Simulation summary

4H-carborundum, complex formed by Cl on the C site and vanadium on the Si site, 4H polytype, charge +2, spin 1, on the quasi-cubic site of C and the quasi-cubic site of Si, about C3v symmetry, nucleus: Si with 4 C at 1.84 to 1.91 Å, 3.17 Å from the atom with the most spin, mean of 6 alike / r2SCAN on HSE06 geometries (remark: the isotropic part lacks core polarization) / isotropic part of the ²⁹Si hyperfine tensor: -6.37 MHz / anisotropic ²⁹Si hyperfine constant b (A∥ = a + 2b): -0.50 MHz
AlN (wurtzite), Zn content 16.7% and Hf content 16.7% of cation sites, (0001) film under -3% biaxial strain, one quasirandom Al32Zn8Hf8N48 supercell, lowest of the unconstrained polarization-reversal paths found, 48 f.u. reversed / r2SCAN+rVV10 (remark: not checked against measurements) / ferroelectric switching barrier: 70.0 meV per formula unit
a-SnO2, one triplet O2 molecule, at one cell's bottleneck, in a ring of 5 Sn and 5 O atoms, centred 1.64 Å from the nearest atom of the undisturbed glass, closest contact O to O 2.04 Å, at the transition state / r2SCAN+rVV10 (remark: a learned potential made the glass; the search can miss sites where the gas takes an electron or reacts; the gas is partly an ion, which semilocal DFT favours; some of the gas's spin passes to the glass; a lower path may be missing) / maximum guest harmonic frequency in the frozen-host approximation: 1100 1/cm / 2nd highest harmonic frequency of the guest (host atoms fixed): 500 1/cm / 3rd highest harmonic frequency of the guest (host atoms fixed): 410 1/cm / rigid-host harmonic frequency ω of guest mode 4 (in descending order of frequency): 320 1/cm / rigid-host harmonic frequency ω of guest mode 5 (in descending order of frequency): 270 1/cm
the reaction 2 Co(acac)3(g) + 9 Al(CH3)3(g) → Co2Al9(s) + 9/2 CH3CHCH2(g) + 15/2 C2H4(g) + 12 CO(g) + 33/2 CH4(g), acac: acetylacetonate / ωB97M-V with measured sublimation enthalpies and rev-vdW-DF2's formation energy of the solid (remark: this method missed its lab check) / change in enthalpy on reaction, ΔH, at 298 K: 5.37 eV
molybdenite (moly disulfide) (space group P6_3/mmc), Cl_{S}–Nb_{Mo} center, polytype 2H, measured unit-cell dimensions, charge q = 0 / r²SCAN / Bader charge on a single S atom at 2.5 Å from the defect centre: -0.70 e / q_Bader(S) averaged over 2 atoms 2.6 Å from the defect center: -0.70 e / q_Bader(Mo) averaged over 2 atoms 2.6 Å from the defect center: 1.22 e / mean net Bader charge of 2 sulfur atoms located 3.4 Å from the center of the defect (algebraically lower of 2 site types there): -0.69 e / net Bader charge of one sulfur atom located 3.4 Å from the center of the defect, for the higher-valued of 2 kinds of site there: -0.63 e / q_Bader(Mo) averaged over 2 atoms 3.4 Å from the defect center: 1.22 e
W thermal ALD process W(C6H6)2/O2/CH3OH on W(110), doses: 10 Pa for 2 s then 100 Pa for 10 s then 100 Pa for 10 s, with 5 s purges / a mean-field microkinetic model on r2SCAN+rVV10//rev-vdW-DF2 (worse than guessing on published processes) (remark: this model missed its lab check; the model has no sink for the precursor's carbon, so any that stays limits growth; saturation is unsure, as dense layers rebuild the surface; near this end, the lack of growth may be false, as a ligand can't leave in the model) / lower limit of the ALD temperature window (scanned from 50 to 400 °C): 250 °C
a-Ga-Zn-O (cation ratio Ga:Zn = 5:1), O atom (bonded to 3 Ga; 2.30 Å from the defect) at an O vacancy (charge 0; the missing O was bonded to 3 Ga; nearest metals Ga at 1.5 Å, Ga at 1.6 Å, Ga at 2.3 Å, Ga at 3.4 Å and Ga at 3.4 Å) / LAK on r2SCAN geometries (remark: such values missed their lab check; a learned potential made the glass) / electric quadrupole coupling constant C_Q of the O-17 nucleus: 4.59 MHz
hafnium zirconate (space group Pc), Al_{Hf}–Ti_{Hf} center, polar orthorhombic phase, Hf and Zr in alternate (001) planes, charge 0, spin 1/2, about C1 symmetry, nucleus: Zr with 7 O at 2.01 to 2.28 Å, 2.25 Å from the atom with the most spin / DD-PBE0 on HSE06 geometries (remark: a lower, rearranged state exists; the isotropic part lacks core polarization) / b(⁹¹Zr) (axial hf coupling, A∥ = a + 2b): -0.50 MHz
(100) ScF3 at the fivefold site, ligand transfer F* + HBr → Br* + HF, which hands Br to a top Sc atom (originally bonded to 5 F), 1.62 nm^2 surface supercell / HSE06-D3(BJ)//r2SCAN+rVV10 (remark: r2SCAN+rVV10 missed its lab check on barriers; a higher saddle may lie on the way; a lower path may exist; the saddle covers only a later part of the step; the saddle covers only part of the step; the saddle may be that of another motion) / transition-state energy relative to the adsorbed products: 0.12 eV
Si(111), with one H on each top Si atom, etch step (*Si)SiI3 + I2(g) → *SiI + SiI4(g) (I2 breaking the last Si-Si back bond; once the site has reacted with 2 HI), 1.15 nm² cell / RPBE//r2SCAN+rVV10 (remark: r2SCAN+rVV10 missed its lab check on barriers; a higher saddle may lie on the way; a lower path may exist; may include the relief of strain in an etched pit; other bonds change too; the etchant has already bound at the start; the saddle covers only part of the step; the saddle may be that of another motion) / backward activation energy Ea,b (adsorbed products as reference): 3.07 eV
Ga vacancy near the Al2O3/In0.5Ga0.5As(001) (As-terminated) interface, 8.3 Å into the In0.5Ga0.5As from interface 1, the upper As-terminated (001) face of In0.5Ga0.5As against Al2O3, at a site bonded to 4 As, Fermi level at the VBM of In0.5Ga0.5As, against α-Ga / HSE06 (remark: one site in one model; the defect moves or rebonds away from this site; not converged with the cell's size; a hybrid's energy for a metal is a doubtful reference; not checked against measurements) / E^f (q = +1): 2.54 eV
N vacancy complexed with added fluorine near the interface of a Si3N4 film with its Si(001) substrate, 2.1 Å into the a-Si3N4 from interface 1 / HSE06 (remark: one site in one model; one charge is only metastable; includes a wider rearrangement of the stack; this method missed its lab check) / (-1/-2) charge transition level above the Si VBM: 2.26 eV
interstitial O in a non-crystalline In-Ga-Zn mixed oxide (In:Ga:Zn = 10:1:1 by moles of metal), site whose q = 0 relaxed structure is a peroxide, In–O distances 2.17 and 2.21 Å to one O and 2.16 and 2.24 Å to its partner, n-type limit with EF at the CBM, ½O2 reservoir / HISS (remark: a learned potential made the glass; not checked against measurements, and a related check on crystals missed; a single hole may be bound too weakly; one site in one model) / defect formation energy E^f[X^q] for q = -1: 0.32 eV
2H-WSe2 (space group P63/mmc) with P replacing 2.08% of the Se atoms (6.7×10²⁰ cm⁻³), non-SOC calculation, bulk layered phase, ordered array of charge-neutral dopants, undoped lattice constants from r2SCAN+rVV10 / LAK on r2SCAN+rVV10 geometries (remark: not checked against measurements) / doping-induced shift of the lowest VBM-derived level: -0.612 eV / lowest-sublevel spectral weight of the split valence band edge Ev: 9 % / shift caused by doping in the second lowest of the levels split from the top of the valence band: 0.123 eV / share of the valence-band-edge spectral weight in the second-lowest split level: 90 %
additional magnesium atom in the amorphous CaMgSi2O6 matrix, net charge +2, mean of the cells / r²SCAN (remark: a learned potential made the glass) / Bader charge of magnesium (Mg) at the saddle point of the diffusion hop: 1.76 e / total spin magnetic moment at the top of the migration barrier: 0.0 μB / Mg nearest-neighbor distance at the top of the migration barrier: 1.85 Å / host strain energy at the saddle point of the hop: 4.62 eV
aqueous reaction C6H16Si4 (SMILES C1[SiH]2C[SiH]3C[SiH]1C[SiH](C2)C3) + H2O → C6H18OSi4 (SMILES C[SiH]1C[SiH]2C[SiH](O)C[SiH](C1)C2), undissociated solutes at 1 mol L⁻¹ in pure water, no explicit solvent molecules / DLPNO-CCSD(T)/CBS//B3LYP-D4 plus ωB97M-V/SMD solvation (remark: checked against only a few measurements) / free energy of reaction ΔGr (T = 25 °C): -52.5 kJ mol⁻¹